Simulation summary

## In vacancy near the interface of In₀.₅Ga₀.₅As strained in-plane to the InP(001) lattice, In₀.₅Ga₀.₅As side of interface 1, depth 2.2 Å, 4 As first neighbours
TASK results
remark: one site in one model; a metastable level in HSE06; the defect moves or rebonds away from this site; not converged with the cell's size; a broken-symmetry spin state; the same calculation in HSE06 missed its lab check
(0/-1) charge transition level above the VBM of In₀.₅Ga₀.₅As: 0.19 eV

## Ga-site vacancy close to the Al₂O₃/In₀.₅Ga₀.₅As(110) interface, 1.0 Å deep in In₀.₅Ga₀.₅As, measured from interface 1 (upper (110) face of In₀.₅Ga₀.₅As against Al₂O₃), 3 As + 1 O neighbours
DFT (r2SCAN) results
remark: one site in one model; one charge is only metastable; the defect moves or rebonds away from this site; includes a wider rearrangement of the stack; not converged with the cell's size; the same calculation in HSE06 missed its lab check
(+3/+2) charge transition level above the VBM of In₀.₅Ga₀.₅As: -0.36 eV
(+3/+1) charge transition level above the VBM of In₀.₅Ga₀.₅As: -0.48 eV
(+2/+1) charge transition level above the VBM of In₀.₅Ga₀.₅As: -0.59 eV
(+1/0) charge transition level above the VBM of In₀.₅Ga₀.₅As: 0.33 eV

## As vacancy near the interface of In₀.₅Al₀.₅As strained in-plane to the In₀.₅Ga₀.₅As(001) lattice, 0.7 Å into the In0.5Ga0.5As from interface 1, at a site bonded to 1 Al + 1 Ga + 2 In
TASK results
remark: one site in one model; the same calculation in HSE06 missed its lab check
(+1/-1) charge transition level above the VBM of In₀.₅Ga₀.₅As: 0.69 eV